* amorphous InGaZnO<sub>4</sub> cooled from the melt at 270 K/ps, O atom (bonded to 1 In, 1 Ga and 1 Zn; 3.84 Å from the defect) at interstitial H (charge -1; as H on metal; nearest metals Zn at 1.7 Å, In at 2.0 Å, Zn at 2.1 Å, Ga at 2.7 Å and Ga at 3.4 Å): r2SCAN (remark: such values missed their lab check; a learned potential made the glass; usually not the lowest form at this charge) electric quadrupole coupling constant C_Q of the O-17 nucleus -5.58 MHz, η<sub>Q</sub> 0.73